α-K<sub>3</sub>NiO<sub>2</sub>, neutral O vacancy (VO), 24-atom host supercell, chemical potentials taken from the elemental phases by GGA-PBEsol → formation energy E<sub>f</sub> 4.66 eV
(010) Au<sub>4</sub>Cu<sub>5</sub>Zn surface (C2/m, No. 12), 3.9 Å thick film by PET-OMAD-S (machine-learned potential) → surface energy 1.43 J/m^2
(100) Pb<sub>2</sub>HgS<sub>3</sub> surface (C2/m, No. 12), 6.0 Å thick film by LDA (remark: doubtful: it includes the strain energy of another functional's geometry) → surface energy 0.66 J/m^2
La2Pd6B (R-3m), (0001) surface, 5.1 Å film by r2SCAN+SOC (remark: doubtful: it includes the strain energy of another functional's geometry) → surface energy 0.95 J/m^2
Ba<sub>2</sub>PtCuZn<sub>6</sub> (R-3m, No. 166), Cd-for-Zn substitution (CdZn), 1 out of 18 by r²SCAN → substitutional energy 0.12 eV
(100) Sr<sub>2</sub>Ti<sub>2</sub>AsSbOF<sub>2</sub> surface (I4mm, No. 107), 4.0 Å thick film by r²SCAN → CBM depth below vacuum 3.21 eV
Sr<sub>3</sub>Ag<sub>2</sub>In<sub>9</sub> (C2/m, No. 12), neutral interstitial In (In<sub>i</sub>), 28-atom host supercell, chemical potentials taken from the elemental phases by GGA-PBEsol → formation energy E<sub>f</sub> 1.43 eV
(10-11) InGeBr<sub>3</sub> surface (R-3, No. 148), 12.2 Å thick film by optB88-vdW → computed band gap 1.82 eV
Au<sub>6</sub>Si (P4/mmm, No. 123), Pt-for-Au substitution (PtAu) (site 2 of 3), 1 out of 24 by r²SCAN → a-axis length 4.170 Å, c lattice constant 7.059 Å, ⟨d⟩ from the doped site to its 12 NNs 2.913 Å, ΔV/V (per-atom volumes) -0.535 %
(110) TiVCoAl surface (F-43m, No. 216), 10.5 Å thick film by TASK (remark: doubtful) → magnetic moment 0.79 μB per atom
Ti<sub>5</sub>Ru<sub>6</sub>Sb (Immm, No. 71), neutral Ti vacancy (VTi) (site 3 of 3), 24 atoms per supercell by HSE06 (remark: doubtful: the average over energy may be far from the value at the Fermi level itself, and can even change the other way) → density of states within about 0.4 eV of the Fermi energy 0.322 states/eV per atom
PtAgBi<sub>2</sub>O<sub>6</sub> (R3, No. 146), neutral O vacancy (VO) (4-fold site), 30 atoms per supercell by HSE06 → density of states within about 0.4 eV of the Fermi energy 0.245 states/eV per atom
La<sub>4</sub>Ni<sub>3</sub>CO<sub>7</sub> (Immm, No. 71), far configuration by GGA-PBEsol (remark: doubtful) → net spin magnetic moment per cell 0.519 μ_B, defect–defect interaction energy (negative if attractive) 0.581 eV
(010) Zr<sub>3</sub>Pt<sub>3</sub>ZnAl<sub>2</sub> surface (Amm2, No. 38), 12.2 Å thick film by r2SCAN+SOC → density of states within about 0.2 eV of the Fermi energy 0.592 states/eV per atom
MgZnIn2Si2N6 (P1) by PET-MAD-S 1.6 (machine-learned potential) → volume per atom 12.0 Å3/atom
BaLaMnNbO<sub>6</sub> (P1, No. 1) by PBEsol+DMFT (remark: not the ground state) → max. long-lived d moment (PM state) 4.803 μ_B, maximum instantaneous local moment of a d shell 4.824 μ_B
TaW5Mo2 (I4/mmm), neutral Mo-on-Ta antisite, 32-atom cell by r2SCAN+SOC → density of states within about 0.4 eV of the Fermi energy 0.408 states/eV per atom
Sn<sub>2</sub>Ge<sub>2</sub>STe<sub>3</sub> (R3m, No. 160), neutral Te vacancy (VTe) (next to 6 Ge), 32-atom host supercell, chemical potentials taken from the elemental phases by LDA (remark: doubtful: it includes the strain energy of another functional's geometry) → formation energy E<sub>f</sub> 2.60 eV
α-tungsten diphosphide, vanadium-for-W substitution, 1 out of 12 by BEEF-vdW (remark: doubtful: it includes the strain energy of another functional's geometry) → substitutional energy -0.84 eV
Y3Zn4Al7 (C2/m), Hg substituting for Zn (9-fold site), 1 in 12 by r²SCAN → a-axis length 15.85 Å, unit-cell parameter b 4.193 Å, c lattice constant 9.831 Å, ⟨d⟩ from the doped site to its 9 NNs 2.872 Å, ΔV/V (per-atom volumes) 0.983 %
CuAl<sub>2</sub>AsSe<sub>2</sub> (I-4m2, No. 119) by HSE12 → computed min. direct gap 2.184 eV
(100) Ac<sub>2</sub>Cu<sub>2</sub>O<sub>5</sub> surface (C2/m, No. 12), 12.7 Å thick film by HSE06 (remark: doubtful: it includes the strain energy of another functional's geometry) → surface energy 0.52 J/m^2
Zr<sub>5</sub>VRu<sub>4</sub> (P4/mmm, No. 123) by MACE-MPA-0 (machine-learned potential) (remark: not the ground state) → volume per atom 17.8 Å3/atom
SrAu6Ga2 (C2/m) by r2SCAN+SOC → density of states within about 0.4 eV of the Fermi energy 0.337 states/eV per atom
RuCuZn2 (C2/m) by r²SCAN → a-axis length 4.657 Å, unit-cell parameter b 2.689 Å, c lattice constant 8.519 Å
(101) MgZr surface (P4/nmm, No. 129), 8.7 Å thick film by vdW-DF3-opt1 → density of states within about 0.2 eV of the Fermi energy 1.073 states/eV per atom
CaPt4Si2 (P42/mnm), Na substituting for Ca, 1 in 4 by HSE06 (remark: doubtful: it includes the strain energy of another functional's geometry) → substitutional energy 1.66 eV
TiCo2NiSi2 (P21/m) by AM05 → density of states within about 0.4 eV of the Fermi energy 0.679 states/eV per atom
ScHfTi<sub>2</sub>Sb<sub>2</sub> (I4mm, No. 107) by r2SCAN+D3(BJ) → density of states within about 0.4 eV of the Fermi energy 0.757 states/eV per atom
(11-20) ScAgSn surface (P-6m2, No. 187), 4.7 Å thick film by r²SCAN → vacuum work function 4.33 eV
LaPd<sub>4</sub>Ga (Cmmm, No. 65), Pb-for-Ga substitution (PbGa), 1 out of 6 by optB88-vdW (remark: doubtful: it includes the strain energy of another functional's geometry) → substitutional energy 1.75 eV
(100) Sc<sub>2</sub>MoSi<sub>2</sub> surface (P4/mbm, No. 127), 10.0 Å thick film by GGA-PBEsol → vacuum work function 3.78 eV